Computed values

1. Fe2Sc4SiGe3 (Cm): MACE-MPA-0 (machine-learned potential) mean atomic volume 17.1 Å^3/atom